{"formula": "monoclinic TiSi₂O₆", "sg": "#15", "xc": "rigid-ion Morse (force field)", "volume [Å³ per atom]": 11.5}
{"formula": "monoclinic Sn₂GeCSi₄O₁₆", "sg": "#5", "xc": "DFT (PBE)", "theoretical band gap [eV]": 3.14}
{"formula": "alpha′-CoFe", "case": "(110) surface, film 5.9 angstroms in thickness", "xc": "DFT (PBEsol)", "work function [eV]": 5.00}
{"formula": "orthorhombic W₅Mo", "sg": "#65", "xc": "DFT (PBE)", "lattice constant a [Å]": 3.182, "lattice constant b [Å]": 4.505, "lattice constant c [Å]": 13.48}
{"formula": "orthorhombic WMoN₂", "sg": "#25", "case": "antimony substitutional on tungsten (Sb_W), 25% Sb-doped", "xc": "LDA+SOC", "density of states within about 0.4 eV of the Fermi level [states/eV per atom]": 0.455}
{"formula": "ScGeBiTe₄", "case": "neutral germanium-on-tellurium antisite defect (Ge_Te) (next to 3 Bi and 3 Ge) in a sheet, supercell size: 28 atoms", "xc": "DFT-LDA", "remark": "doubtful", "work function [eV]": 6.01}
{"formula": "MgSn5O6", "sg": "Pmm2", "case": "sheet, 2 layers", "xc": "PBEsol+D3(BJ)", "remark": "doubtful", "electron affinity [eV]": 3.70}
{"formula": "orthorhombic Mg₂Hg₂SeTe₃", "sg": "#25", "xc": "DFT (PBE)", "remark": "doubtful", "theoretical band gap [eV]": 0.43}